Cs2Hf6O13 (space group C2/m), temperature: 300; HSE06; lattice thermal conductivity along c at 300 K by the Boltzmann equation in HSE06: 4.03 W/(m K)
ScGaO3 (space group I-4m2), temperature: 300; HSE06; lattice thermal conductivity along c at 300 K by the Boltzmann equation in HSE06: 15.22 W/(m K)
BiMgSbTeO8 (space group C2), temperature: 300; HSE06; lattice thermal conductivity along c at 300 K by the Boltzmann equation in HSE06: 7.66 W/(m K)
LuHfTaO3 (space group P-6), temperature: 300; HSE06; lattice thermal conductivity along c at 300 K by the Boltzmann equation in HSE06: 23.57 W/(m K)
Lu7BiMo4O24 (space group P2), temperature: 300; HSE06; lattice thermal conductivity along c at 300 K by the Boltzmann equation in HSE06: 1.41 W/(m K)
beta-InSe (space group P63/mmc), temperature: 300; HSE06+D3; lattice thermal conductivity along c at 300 K by the Boltzmann equation in HSE06: 2.11 W/(m K) [experiment: InSe (γ, R3m): thermal conductivity = 0.76 W/(m K) (along c)]
Na7BiMg2HgTeO12 (space group P2), temperature: 300; HSE06; lattice thermal conductivity along c at 300 K by the Boltzmann equation in HSE06: 1.85 W/(m K)
K7Ba5Cu7O12 (space group Cm), temperature: 300; HSE06; lattice thermal conductivity along c at 300 K by the Boltzmann equation in HSE06: 1.45 W/(m K)